Simulation summary

Compound  Theory  Remark  log10 of the high-pressure rate constant k∞ (cm³ molecule⁻¹ s⁻¹) on the singlet potential energy surface at T = 100 °C  log10 of the high-pressure rate constant k∞ (cm³ molecule⁻¹ s⁻¹) on the singlet potential energy surface at T = 200 °C  log10 of the high-pressure rate constant k∞ (cm³ molecule⁻¹ s⁻¹) on the singlet potential energy surface at T = 300 °C  log10 of the high-pressure rate constant k∞ (cm³ molecule⁻¹ s⁻¹) on the singlet potential energy surface at T = 400 °C
gas-phase oxidative addition TaHCp2 + HF → TaH2Cp2F  transition-state theory with Eckart tunneling on ωB97M-V//ωB97X-D3(BJ)  this method missed its lab check on rates; needs a change of spin, so may be far slower; overstated, as the saddle lies below the reactants; may be far slower at low pressure; a path in another spin may be far faster; strong spin-orbit coupling is left out  -12.4  -12.7  -12.8  -12.9